Simulation summary

1. 4-monolayer-thick WS2 film stacked AbA/BcB/CbC/BaB from bottom to top, atomic planes listed from the bottom, A/B/C for anions and a/b/c for cations: r2SCAN+rVV10 (remark: not checked against measurements) valence band maximum relative to the vacuum above (at Γ) -5.405 eV, share of the valence band maximum on layer 1 from the bottom 8 %, share of the valence band maximum on layer 2 from the bottom 35 %, share of the valence band maximum on layer 3 from the bottom 42 %, share of the valence band maximum on layer 4 from the bottom 15 %, conduction band minimum relative to the vacuum above (at 0.53 of the way from Γ to K) -4.112 eV
2. AbA BaB AcA CbC BcB polytype of 5-layer WSe2, atomic planes listed from the bottom, A/B/C for anions and a/b/c for cations: r2SCAN+rVV10 (remark: not checked against measurements) valence band maximum relative to the vacuum above (at Γ) -5.104 eV, share of the valence band maximum on layer 1 from the bottom 1 %, share of the valence band maximum on layer 2 from the bottom 11 %, share of the valence band maximum on layer 3 from the bottom 33 %, share of the valence band maximum on layer 4 from the bottom 43 %, share of the valence band maximum on layer 5 from the bottom 12 %
3. AbA-BcB-CbC-BcB-stacked 4-layer MoS2, atomic planes listed from the bottom, A/B/C for anions and a/b/c for cations: optB86b-vdW (remark: not checked against measurements) valence band maximum relative to the vacuum above -5.544 eV, conduction band minimum relative to the vacuum above -4.526 eV
4. pair of identically oriented InSe monolayers stacked as AbbA BccB, biaxial strain ε = +2%, site order: bottom to top, uppercase = anion: rev-vdW-DF2 with spin-orbit coupling (remark: not checked against measurements) valence band maximum relative to the vacuum above (at 0.19 of the way from Γ to K) -5.738 eV, share of the valence band maximum on layer 1 from the bottom 51 %, share of the valence band maximum on layer 2 from the bottom 49 %, conduction band minimum relative to the vacuum above (at Γ) -5.097 eV, share of the conduction band minimum on layer 1 from the bottom 47 %, share of the conduction band minimum on layer 2 from the bottom 53 %
5. bilayer of α-In2Se3 (fourfold side down) in AbBcA BcCaB stacking, atomic planes listed from the bottom, A/B/C for anions and a/b/c for cations: r2SCAN+rVV10 (remark: not checked against measurements; rough, as the gap is nearly or fully closed; a layer's own planes slip at some shifts, so it may keep its form only by symmetry) valence band maximum relative to the vacuum above (at 0.30 of the way from Γ to M) -6.704 eV, share of the valence band maximum on layer 1 from the bottom 0.00 %, share of the valence band maximum on layer 2 from the bottom 100 %, conduction band minimum relative to the vacuum above (at Γ) -6.635 eV, share of the conduction band minimum on layer 1 from the bottom 92 %, share of the conduction band minimum on layer 2 from the bottom 8 %
6. a 5-layer stack of BN in Ab Bc Cb Bc Ab stacking, sites lettered from the bottom, anions in capitals: rev-vdW-DF2 (remark: not checked against measurements) valence band maximum relative to the vacuum above -6.038 eV, conduction band minimum relative to the vacuum above -1.970 eV
7. rhombohedral-stacked MoSe2 bilayer in the AbA BcB configuration, biaxial strain ε = -4%, site order: bottom to top, uppercase = anion: rev-vdW-DF2 (remark: not checked against measurements) valence band maximum relative to the vacuum above -5.371 eV, conduction band minimum relative to the vacuum above -4.260 eV